First-principles data

diffusion of the Ge interstitial or interstitialcy along the Σ19 (331)[1-10] symmetric tilt grain boundary in diamond-cubic Si, Q = 0
functional: r2SCAN meta-GGA
remark: not checked against measurements
segregation energy from the same defect in bulk Si (negative if bound): -1.56 eV